Compound, Space group, System, Functional, E_vac − E_CBM [eV]
platinum diselenide (PtSe2), R-3m, "two-dimensional (2D) nanosheet, thickness of 3 layers", r2SCAN, 4.64